Simulation summary

one sulfur atom on free-standing monolayer hexagonal BN with a B monovacancy whose 3 surrounding atoms are replaced by O
functional: r²SCAN+rVV10
remark: bonds of the sheet break open; the atom probably desorbs more easily than it passes
ZPE correction to E_a for passing through the sheet, from the adsorbed configuration: 0.02 eV